Simulation summary

Formula & Case & Theory & Remark & Binding energy (positive if bound) relative to 2 separate atoms of interstitial H 5.8 Å into the amorphous ZrO$_2$, Fermi level at the VBM of amorphous ZrO$_2$ [eV] & Binding energy (positive if bound) relative to 2 separate atoms of interstitial H 5.8 Å into the amorphous ZrO$_2$, Fermi level at mid-gap of amorphous ZrO$_2$ [eV] \\
\hline
V_O with 2 added H near the a-ZrO$_2$/a-Al$_2$O$_3$ interface & distance from interface 1 into the amorphous Al$_2$O$_3$: 0.1 Å & HSE06 & one site in one model; the defect moves or rebonds away from this site; a lower structure may be missing; the passivant doesn't stay bonded at the defect; its depth differs with its charge; not checked against measurements & -1.74 & -1.74 \\